Calculated properties

formula & space group & theory & hull distance [meV/atom] & E$_{coh}$ [eV/atom] & D$_{calc}$ [g/cm^3] & energy of formation including the spin-orbit interaction [eV/atom] \\
\hline
RbCaPuCl$_{6}$ & P$\bar{3}$1c & r²SCAN+rVV10 & 50 & 4.17 & 3.24 & -2.530 \\